## Ag2 Ga1 Lu1 S4 in I-4
MACE-MPA-0 (machine-learned potential) results
lowest optical-branch frequency at the BZ center (negative for an imaginary mode): 37.36 cm⁻¹

## Nb2Co in I4/mcm
r²SCAN results
lowest optical-branch frequency at the BZ center (negative for an imaginary mode): 133.9 cm⁻¹

## Ca2LaTaO6 in R-3, at 10 GPa
PBEsol results
lowest optical-branch frequency at the BZ center (negative for an imaginary mode): 89.79 cm⁻¹
direction-averaged optical dielectric constant: 4.509
static refractive index n(0) averaged over directions: 2.123
birefringence (n_e − n_o): -0.029

## Hg2 La3 in I4/mmm
HSEsol results
lowest optical-branch frequency at the BZ center (negative for an imaginary mode): 33.30 cm⁻¹

## V1 W1 in Fd-3m, +0.75% (111) biaxial strain
HSE06 results
lowest optical-branch frequency at the BZ center (negative for an imaginary mode): 195.7 cm⁻¹

## Au1 Ba1 In1 Zn1 in R3m
PET-OMAD-S (machine-learned potential) results
lowest optical-branch frequency at the BZ center (negative for an imaginary mode): 59.55 cm⁻¹

## F6 Ge1 Li1 Na1 in P312
PET-MAD-S 1.6 (machine-learned potential) results
lowest optical-branch frequency at the BZ center (negative for an imaginary mode): 131.9 cm⁻¹

## cesium arsenate in P6_3
SevenNet-0 (machine-learned potential) results
lowest optical-branch frequency at the BZ center (negative for an imaginary mode): 34.40 cm⁻¹